DFT results

Formula & Method & Energy from the start [eV] \\
\hline
(001) surface of Si after adding 1 P and 1 H (structure ID 06139f) & PBEsol & -0.81 \\